Computed values

When the PdS2/MgAl2Se4 vdW heterojunction is calculated with r2SCAN+rVV10 with HSE06 band edges (remark: this method failed a lab check: barrier for holes), the hole barrier from MgAl2Se4 into PdS2 is 0.805 eV.
When a film of ZrSe2(0001) [P-3m1] on MgF2(110) [P42/mnm] is calculated with r2SCAN+rVV10, the work of interfacial separation is 0.238 J m⁻², the shortest interatomic distance across the interface is 2.96 Å and the interface dipole potential step ΔV is 0.0667 eV.
When SiO2(101) [P41212] on MoSe2(0001) [P63/mmc] is calculated with r2SCAN+rVV10 with HSE06 band edges, the hole barrier from SiO2 into MoSe2 is -4.24 eV and the electron barrier from MoSe2 into SiO2 is 1.91 eV.
We ran r2SCAN+rVV10 with HSE06 band edges on MgCN2(01-12) [R-3m] on GaTe(20-1) [C2/m] and found that its hole barrier from MgCN2 into GaTe is -1.06 eV and its electron barrier from GaTe into MgCN2 is 2.32 eV.
When F-43m TaRuSb(110) on Fddd Sc2S3(001) is calculated with r2SCAN+rVV10, the work of interfacial separation is 1.13 J m⁻², the shortest interatomic distance across the interface is 2.46 Å and the interface dipole potential step ΔV is 0.0429 eV.
We ran r2SCAN+rVV10 on I-43d Th3Sb4(110) on P42/mnm SnO2(100) and found that its work of interfacial separation is 2.59 J m⁻², its shortest interatomic distance across the interface is 2.09 Å and its interface dipole potential step ΔV is -1.48 eV.
We ran r2SCAN+rVV10 on a film of Cr3Si(111) [Pm-3n] on Nb4AlC3(0001) [P63/mmc] and found that its work of interfacial separation is 5.05 J m⁻², its shortest interatomic distance across the interface is 2.62 Å and its contact potential difference V_CPD is -0.423 eV.
We ran r2SCAN+rVV10 on a film of WSi2(101) [I4/mmm] on B4C(010) [Cm] and found that its shortest interatomic distance across the interface is 1.87 Å.
When SrCN2(01-12) [R-3m] on MgAl2O4(110) [Fd-3m] is calculated with r2SCAN+rVV10 with HSE06 band edges, the hole barrier from SrCN2 into MgAl2O4 is 1.66 eV and the electron barrier from MgAl2O4 into SrCN2 is -1.20 eV.
When P4/nmm Bi2OS2(001) on R-3m CdCl2(0001) is calculated with r2SCAN+rVV10, the work of interfacial separation is 0.232 J m⁻², the shortest interatomic distance across the interface is 3.54 Å and the interface dipole potential step ΔV is 0.0889 eV.
We ran HSE06+SOC on Al0.25Ga0.75As0.0625Sb0.9375/GaSb on GaSb(001) and found that its electron barrier from Al0.25Ga0.75As0.0625Sb0.9375 into GaSb is -0.102 eV, its hole barrier from Al0.25Ga0.75As0.0625Sb0.9375 into GaSb is -0.135 eV, its theoretical band gap Eg of Al0.25Ga0.75As0.0625Sb0.9375 is 0.827 eV and its theoretical band gap Eg of GaSb is 0.589 eV.
We ran r2SCAN+rVV10 with HSE06 band edges on Pmmn Cu3Al(001) on Pm-3m SrTiO3(110) (remark: this method failed a lab check: a barrier's change between two metals on one substrate) and found that its n-type Schottky barrier height is 0.0882 eV and its p-type Schottky barrier height is 3.25 eV.
When the MgCl2/PtSeS vdW heterojunction is calculated with r2SCAN+rVV10 with HSE06 band edges, the electron barrier from PtSeS into MgCl2 is 2.85 eV.
When CuAlS2(110) [I-42d] contacted by Na(110) [Im-3m] is calculated with r2SCAN+rVV10 with HSE06 band edges (remark: this method failed a lab check: a barrier's change between two metals on one substrate), the n-type Schottky barrier height is 1.21 eV and the p-type Schottky barrier height is 1.93 eV.
We ran r2SCAN+rVV10 with HSE06 band edges on Pmn21 Cu2ZnSiS4(010) on R-3m KPrS2(0001) (remark: 4f levels left out) and found that its hole barrier from Cu2ZnSiS4 into KPrS2 is -2.28 eV and its electron barrier from KPrS2 into Cu2ZnSiS4 is -2.66 eV.
When a bilayer of SnCPH3O3 is calculated with r2SCAN+rVV10, the interlayer separation energy is 0.196 J m⁻², the ks is 12.8 GPa/nm and the interlayer distance between facing atomic planes is 0.839 Å.
When a film of NbB(010) [Cmcm] on Ta5Si3(110) [I4/mcm] is calculated with r2SCAN+rVV10, the work of interfacial separation is 4.57 J m⁻², the shortest interatomic distance across the interface is 2.47 Å and the contact potential difference V_CPD is -0.194 eV.
In the lab, Au on GaSe shows a Schottky barrier for holes of 0.52 eV (single crystal, p-type, Au-GaSe-Al thin-flake structure, thermionic current vs temperature). When GaSe(0001) [P63/mmc] contacted by Au(111) [Fm-3m] is calculated with r2SCAN+rVV10 with HSE06 band edges (remark: this method failed a lab check: a barrier's change between two metals on one substrate), the n-type Schottky barrier height is 0.777 eV and the p-type Schottky barrier height is 1.02 eV.
We ran r2SCAN+rVV10 on a film of YGe(010) [Cmcm] on W(110) [Im-3m], fit 2 and found that its work of interfacial separation is 3.60 J m⁻², its shortest interatomic distance across the interface is 2.50 Å and its contact potential difference V_CPD is -0.651 eV.
When Zn0.0625Mg0.9375S0.625Se0.125Te0.25/InP on InP(110) is calculated with HSE06+SOC, the hole barrier from Zn0.0625Mg0.9375S0.625Se0.125Te0.25 into InP is -0.766 eV, the theoretical band gap Eg of Zn0.0625Mg0.9375S0.625Se0.125Te0.25 is 2.97 eV and the theoretical band gap Eg of InP is 1.38 eV.
When I4/mmm La2O2Te(103) on P4/nmm LaOF(100), fit 2 is calculated with r2SCAN+rVV10 with HSE06 band edges, the hole barrier from La2O2Te into LaOF is 2.75 eV and the electron barrier from LaOF into La2O2Te is -1.02 eV.
We ran DFT-r2SCAN on Mo on InAlP2(110) and found that its areal energy density of the interface is 1.02 J m⁻².
When R-3m RbTbS2(10-14) on P63/mmc WSe2(0001) is calculated with r2SCAN+rVV10, the work of interfacial separation is 0.329 J m⁻², the shortest interatomic distance across the interface is 3.49 Å and the interface dipole potential step ΔV is -0.288 eV.
We ran r2SCAN+rVV10 with HSE06 band edges on the MoxW1−xSe2 (x = 0.25)/MoTe2 vdW heterojunction (remark: this method failed a lab check: barrier for holes) and found that its hole barrier from MoTe2 into Mo0.25W0.75Se2 is 0.257 eV.